Computed values

At the r²SCAN level, PdAu$_{3}$Zn$_{6}$ (P2$_{1}$/m) shows a distance between the nearest palladium and zinc atoms of 2.63 angstrom, a distance between the nearest gold and zinc atoms of 2.69 angstrom and a Zn–Zn nearest-neighbor distance of 2.70 angstrom.

At the r²SCAN level, Sc4RhGa12 (Im-3m) shows a distance between the nearest rhodium and gallium atoms of 2.43 angstrom, a Ga–Ga nearest-neighbor distance of 2.70 angstrom and a distance between the nearest scandium and gallium atoms of 2.94 angstrom.

According to r²SCAN, LaYFe2Ge4 (Pm) has a distance between the nearest iron and germanium atoms of 2.31 angstrom, a distance between the nearest yttrium and germanium atoms of 3.05 angstrom and a distance between the nearest lanthanum and germanium atoms of 3.13 angstrom.

At the r²SCAN level, NiPdCu$_{6}$ (P4/mmm) shows a Cu–Cu nearest-neighbor distance of 2.50 angstrom, a distance between the nearest nickel and copper atoms of 2.50 angstrom and a distance between the nearest palladium and copper atoms of 2.56 angstrom.

According to r²SCAN, Nb5Ni (Cmmm) has a distance between the nearest niobium and nickel atoms of 2.72 angstrom and a Nb–Nb nearest-neighbor distance of 2.73 angstrom.

According to r²SCAN+rVV10, BaMgRuP (P4/nmm) has a distance between the nearest ruthenium and phosphorus atoms of 2.33 angstrom, a Mg–Mg nearest-neighbor distance of 2.87 angstrom and a distance between the nearest barium and phosphorus atoms of 3.34 angstrom.

According to r²SCAN, MgCr$_{3}$Pd$_{12}$ (P4/mmm) has a distance between the nearest chromium and palladium atoms of 2.74 angstrom, a Pd–Pd nearest-neighbor distance of 2.75 angstrom and a distance between the nearest magnesium and palladium atoms of 2.76 angstrom.

According to r²SCAN, Zr$_{3}$VFe$_{8}$ (R3m) has a Fe–Fe nearest-neighbor distance of 2.45 angstrom, a distance between the nearest zirconium and iron atoms of 2.84 angstrom and a distance between the nearest vanadium and iron atoms of 2.87 angstrom.

According to r²SCAN+U, NaV$_{3}$F$_{10}$ (C2/c) has a distance between the nearest vanadium and fluorine atoms of 1.81 angstrom and a distance between the nearest sodium and fluorine atoms of 2.11 angstrom.

At the r²SCAN level, Sr$_{2}$Al$_{2}$Ge$_{3}$ (C2/m) shows a Ge–Ge nearest-neighbor distance of 2.44 angstrom, a distance between the nearest aluminum and germanium atoms of 2.56 angstrom and a distance between the nearest strontium and germanium atoms of 3.13 angstrom.

At the r²SCAN+U level, F2I4Rb2U (C2/m, monoclinic) shows a distance between the nearest uranium and fluorine atoms of 2.04 angstrom, a distance between the nearest uranium and iodine atoms of 3.11 angstrom and a distance between the nearest rubidium and iodine atoms of 3.78 angstrom.

According to r²SCAN, MnRh$_{4}$Ga$_{3}$ (R$\bar{3}$m) has a distance between the nearest rhodium and gallium atoms of 2.54 angstrom and a distance between the nearest manganese and rhodium atoms of 2.63 angstrom.

According to r²SCAN, Y$_{2}$Pd$_{2}$In (C2/c) has a Pd–Pd nearest-neighbor distance of 2.64 angstrom, a distance between the nearest palladium and indium atoms of 2.77 angstrom and a distance between the nearest yttrium and palladium atoms of 2.90 angstrom.

At the r²SCAN+rVV10 level, RbCaSbCl$_{6}$ (P312) shows a distance between the nearest antimony and chlorine atoms of 2.66 angstrom, a distance between the nearest calcium and chlorine atoms of 2.73 angstrom and a distance between the nearest rubidium and chlorine atoms of 3.24 angstrom.

According to r²SCAN, Ba$_{2}$PrPaO$_{6}$ (P2$_{1}$/c) has a distance between the nearest protactinium and oxygen atoms of 2.18 angstrom, a distance between the nearest praseodymium and oxygen atoms of 2.40 angstrom and a distance between the nearest barium and oxygen atoms of 2.67 angstrom.

At the r²SCAN level, TaRuRhIr (Pmmm) shows a distance between the nearest rhodium and iridium atoms of 2.74 angstrom and a distance between the nearest tantalum and ruthenium atoms of 2.74 angstrom.

At the r²SCAN level, K$_{3}$AuSn$_{4}$ (Pmmn) shows a distance between the nearest gold and tin atoms of 2.79 angstrom and a distance between the nearest potassium and gold atoms of 3.36 angstrom.

At the r²SCAN+U level, BaLaBiCuO$_{5}$ (P4mm) shows a distance between the nearest copper and oxygen atoms of 2.01 angstrom, a distance between the nearest bismuth and oxygen atoms of 2.26 angstrom, a distance between the nearest lanthanum and oxygen atoms of 2.48 angstrom and a distance between the nearest barium and oxygen atoms of 2.83 angstrom.

At the r²SCAN level, Ni$_{9}$Sn$_{2}$S$_{2}$ (I$\bar{4}$m2) shows a distance between the nearest nickel and sulfur atoms of 2.20 angstrom, a Ni–Ni nearest-neighbor distance of 2.50 angstrom and a distance between the nearest nickel and tin atoms of 2.60 angstrom.

According to r²SCAN+U, CeBiFe$_{2}$O$_{6}$ (Pc) has a distance between the nearest iron and oxygen atoms of 1.98 angstrom, a distance between the nearest bismuth and oxygen atoms of 2.28 angstrom and a distance between the nearest cerium and oxygen atoms of 2.37 angstrom.

According to r²SCAN+rVV10, Fr$_{4}$CrPo$_{4}$ (I$\bar{4}$2m) has a distance between the nearest chromium and polonium atoms of 2.66 angstrom and a distance between the nearest francium and polonium atoms of 3.98 angstrom.

According to r²SCAN+rVV10, Ca$_{4}$SnSe$_{5}$ (C2/m) has a distance between the nearest calcium and selenium atoms of 2.95 angstrom and a distance between the nearest tin and selenium atoms of 3.00 angstrom.

According to r²SCAN, CuRh3O6 (R3) has a distance between the nearest copper and oxygen atoms of 1.98 angstrom and a distance between the nearest rhodium and oxygen atoms of 2.01 angstrom.

According to r²SCAN, YFeAl (Amm2) has a Fe–Fe nearest-neighbor distance of 2.54 angstrom, an Al–Al nearest-neighbor distance of 2.67 angstrom, a distance between the nearest iron and aluminum atoms of 2.67 angstrom and a distance between the nearest yttrium and iron atoms of 3.05 angstrom.